crystal	space group	case	theory	remark	result
disilicon dinitride oxide	Cmc2_1, #36	Al-for-Si substitution adjacent to an Al-for-Si substitution, charge +1, spin 3/2, about C1 symmetry, nucleus: N with 2 Si at 1.77 Å and 1 Al at 1.90 Å, 2.88 Å from the atom with the most spin	HSE	-	¹⁴N isotropic hyperfine coupling constant 8.18 MHz; ¹⁴N dipolar HFCC A_dip (A∥ = A_iso + 2A_dip) 12.2 MHz; ¹⁴N nuclear quadrupole coupling constant 4.63 MHz; electric field gradient asymmetry parameter 0.39; net unpaired spin inside the atomic Voronoi polyhedron 0.777 electrons; net s-electron spin within the atom's projector augmented-wave sphere 0.018 electrons
BN	F-43m	C on B's site next to C on N's site, charge +1, spin 1/2, about Cs symmetry, nucleus: N with 1 C at 1.52 Å and 3 B at 1.58 to 1.60 Å, 2.43 Å from the atom with the most spin	PBEsol on HSE06 geometries	-	¹⁴N isotropic hyperfine coupling constant 1.52 MHz; ¹⁴N dipolar HFCC A_dip (A∥ = A_iso + 2A_dip) 1.45 MHz; ¹⁴N nuclear quadrupole coupling constant 2.57 MHz; net unpaired spin inside the atomic Voronoi polyhedron 0.022 electrons
gallium nitride	-	Ru-for-Ga substitution, charge 0, spin 1/2, about Cs symmetry, nucleus: N with 3 Ga at 1.91 to 1.95 Å and 1 Ru at 2.03 Å, 2.03 Å from the atom with the most spin, mean of 2 alike	r²SCAN on HSE06 geometries	in a test radical the isotropic part was over 25% off the all-electron value	¹⁴N isotropic hyperfine coupling constant 16.8 MHz; ¹⁴N dipolar HFCC A_dip (A∥ = A_iso + 2A_dip) 4.68 MHz
β-Si3N4	P63/m	C on Si's site next to Ge on Si's site, charge +1, spin 1/2, about C1 symmetry, nucleus: N with 3 Si at 1.74 to 1.75 Å, 2.79 Å from the atom with the most spin	HSE	-	¹⁴N isotropic hyperfine coupling constant 6.00 MHz; ¹⁴N dipolar HFCC A_dip (A∥ = A_iso + 2A_dip) 3.64 MHz; ¹⁴N nuclear quadrupole coupling constant -1.92 MHz; electric field gradient asymmetry parameter 0.22; net unpaired spin inside the atomic Voronoi polyhedron 0.062 electrons; net s-electron spin within the atom's projector augmented-wave sphere 0.003 electrons
aluminum nitride	-	C-for-N substitution adjacent to a Ti-for-Al substitution, charge +1, spin 1/2, about C3v symmetry, nucleus: N with 1 Ti at 1.92 Å and 3 Al at 1.92 to 1.93 Å, 3.15 Å from the atom with the most spin, mean of 3 alike	DD-PBE0 on HSE06 geometries	-	¹⁴N isotropic hyperfine coupling constant -0.77 MHz; ¹⁴N dipolar HFCC A_dip (A∥ = A_iso + 2A_dip) 0.06 MHz; ¹⁴N nuclear quadrupole coupling constant -0.42 MHz; net unpaired spin inside the atomic Voronoi polyhedron -0.006 electrons